zircon-type HfSiO<sub>4</sub>, Co atom occupying a Hf lattice site, charge 0, spin 5/2, about Cs symmetry, nucleus: O with 1 Si at 1.63 Å, 1 Co at 1.98 Å and 1 Hf at 2.23 Å, 1.98 Å from the atom with the most spin; hybrid DFT (HSE06); isotropic ¹⁷O hyperfine coupling a -15.5 MHz; axial ¹⁷O hyperfine coupling b (A∥ = a + 2b) -2.33 MHz; net spin on the atom (in its Voronoi cell) 0.107 electrons; net s spin on the atom (in its PAW sphere) 0.009 electrons; net p spin on the atom (in its PAW sphere) 0.091 electrons
MgO, pair made of a Li atom occupying a Mg lattice site and a N atom occupying an O lattice site, charge +1, spin 1/2, about C1 symmetry, nucleus: O with 6 Mg at 2.09 to 2.14 Å, 2.79 Å from the atom with the most spin; DD-PBE0 on HSE06 geometries (remark: this charge is never the stable one); isotropic ¹⁷O hyperfine coupling a -1.06 MHz; axial ¹⁷O hyperfine coupling b (A∥ = a + 2b) -2.29 MHz; quadrupole coupling eQVzz/h of ¹⁷O -0.78 MHz; net spin on the atom (in its Voronoi cell) 0.011 electrons
m-HfO<sub>2</sub>, pair made of an Al atom occupying a Hf lattice site and a Cu interstitial, charge +1, spin 1/2, about C1 symmetry, nucleus: O with 1 Al at 1.92 Å, 1 Cu at 1.95 Å and 2 Hf at 2.17 to 2.22 Å, 1.95 Å from the atom with the most spin; hybrid DFT (HSE06); isotropic ¹⁷O hyperfine coupling a -40.9 MHz; axial ¹⁷O hyperfine coupling b (A∥ = a + 2b) -15.1 MHz; quadrupole coupling eQVzz/h of ¹⁷O 3.54 MHz; field-gradient asymmetry η 0.62; net spin on the atom (in its Voronoi cell) 0.082 electrons; net s spin on the atom (in its PAW sphere) 0.005 electrons
ZnO, pair made of a Cu atom occupying a Zn lattice site and a Na atom occupying a Zn lattice site, charge -1, spin 1/2, about Cs symmetry, nucleus: O with 3 Zn at 1.95 to 1.97 Å and 1 Cu at 2.00 Å, 2.0 Å from the atom with the most spin, mean of 2 alike; hybrid DFT (HSE06); isotropic ¹⁷O hyperfine coupling a -18.4 MHz; axial ¹⁷O hyperfine coupling b (A∥ = a + 2b) -7.67 MHz; quadrupole coupling eQVzz/h of ¹⁷O -0.50 MHz; field-gradient asymmetry η 0.84; net spin on the atom (in its Voronoi cell) 0.039 electrons; net s spin on the atom (in its PAW sphere) 0.002 electrons
monoclinic ZrO<sub>2</sub>, pair made of a Ge atom occupying a Zr lattice site and a F interstitial, charge 0, spin 1/2, about C1 symmetry, nucleus: O with 1 O at 2.07 Å and 3 Zr at 2.21 to 2.25 Å, part of the defect and with the most spin; DD-PBE0 on HSE06 geometries (remark: a lower, rearranged state exists); isotropic ¹⁷O hyperfine coupling a -51.3 MHz; axial ¹⁷O hyperfine coupling b (A∥ = a + 2b) -96.4 MHz; quadrupole coupling eQVzz/h of ¹⁷O -8.94 MHz; net spin on the atom (in its Voronoi cell) 0.605 electrons
alpha-Al<sub>2</sub>O<sub>3</sub> in No. 167, pair made of a Cl atom occupying an O lattice site and a Hf atom occupying an Al lattice site, charge +1, spin 1/2, about C1 symmetry, nucleus: O with 3 Al at 1.83 to 1.95 Å and 1 Hf at 2.08 Å, 2.08 Å from the atom with the most spin; DD-PBE0 on HSE06 geometries; isotropic ¹⁷O hyperfine coupling a -3.62 MHz; axial ¹⁷O hyperfine coupling b (A∥ = a + 2b) -6.02 MHz; quadrupole coupling eQVzz/h of ¹⁷O -2.52 MHz; net spin on the atom (in its Voronoi cell) 0.065 electrons
alpha-quartz GeO<sub>2</sub> in No. 152, pair made of an Al atom occupying a Ge lattice site and a P atom occupying a Ge lattice site, charge +1, spin 1/2, about C1 symmetry, nucleus: O with 1 Al at 1.71 Å and 1 Ge at 1.73 Å, 2.7 Å from the atom with the most spin; hybrid DFT (HSE06) (remark: HSE06, which gave the structure, may spread the hole too far); isotropic ¹⁷O hyperfine coupling a -14.0 MHz; axial ¹⁷O hyperfine coupling b (A∥ = a + 2b) -18.4 MHz; quadrupole coupling eQVzz/h of ¹⁷O -5.36 MHz; field-gradient asymmetry η 0.22; net spin on the atom (in its Voronoi cell) 0.109 electrons; net s spin on the atom (in its PAW sphere) 0.003 electrons
rutile SnO2 in P42/mnm, Pd on Sn's site, charge -1, spin 1/2, about C2h symmetry, nucleus: O with 1 Pd at 2.04 Å and 2 Sn at 2.05 Å, 2.04 Å from the atom with the most spin, mean of 2 alike; r2SCAN on HSE06 geometries (remark: in a test radical the isotropic part was over 25% off the all-electron value); isotropic ¹⁷O hyperfine coupling a -22.3 MHz; axial ¹⁷O hyperfine coupling b (A∥ = a + 2b) -2.87 MHz
bixbyite In<sub>2</sub>O<sub>3</sub>, Tc atom occupying an In lattice site, charge +1, spin 3/2, on the In site with 6 O at a mean 2.18 Å, about S6 symmetry, nucleus: O with 4 In at 2.15 to 2.20 Å, 4.51 Å from the atom with the most spin, mean of 6 alike; hybrid DFT (HSE06); isotropic ¹⁷O hyperfine coupling a -0.31 MHz; axial ¹⁷O hyperfine coupling b (A∥ = a + 2b) -0.13 MHz; quadrupole coupling eQVzz/h of ¹⁷O 1.17 MHz; field-gradient asymmetry η 0.35; net spin on the atom (in its Voronoi cell) 0.002 electrons; net p spin on the atom (in its PAW sphere) 0.001 electrons
ordered Hf<sub>0.5</sub>Zr<sub>0.5</sub>O<sub>2</sub> in No. 7, pair made of a C atom occupying an O lattice site and a Ti atom occupying a Hf lattice site, polar orthorhombic phase, Hf and Zr in alternate (001) planes, charge +1, spin 1/2, on the O site with 2 Hf and 1 Zr at a mean 2.11 Å, about C1 symmetry, nucleus: O with 1 Ti at 1.96 Å, 2 Zr at 2.14 to 2.28 Å and 1 Hf at 2.26 Å, 2.65 Å from the atom with the most spin; r2SCAN on HSE06 geometries (remark: this charge is never the stable one; in a test radical the isotropic part was over 25% off the all-electron value); isotropic ¹⁷O hyperfine coupling a -12.3 MHz; axial ¹⁷O hyperfine coupling b (A∥ = a + 2b) -4.10 MHz
Si<sub>2</sub>N<sub>2</sub>O in No. 36, pair made of a F atom occupying an O lattice site and a P atom occupying a Si lattice site, charge -1, spin 1/2, about C1 symmetry, nucleus: O with 2 Si at 1.59 to 1.62 Å, 2.84 Å from the atom with the most spin; r2SCAN on HSE06 geometries (remark: this charge is never the stable one; in a test radical the isotropic part was over 25% off the all-electron value); isotropic ¹⁷O hyperfine coupling a -28.9 MHz; axial ¹⁷O hyperfine coupling b (A∥ = a + 2b) -6.62 MHz
α-quartz SiO<sub>2</sub>, pair made of a Hf atom occupying a Si lattice site and a S atom occupying an O lattice site, charge +3, spin 1/2, about C1 symmetry, nucleus: O with 2 Si at 1.59 to 1.64 Å, 3.89 Å from the atom with the most spin; PBEsol on HSE06 geometries; isotropic ¹⁷O hyperfine coupling a -4.12 MHz; axial ¹⁷O hyperfine coupling b (A∥ = a + 2b) -1.03 MHz; quadrupole coupling eQVzz/h of ¹⁷O -5.42 MHz; net spin on the atom (in its Voronoi cell) 0.006 electrons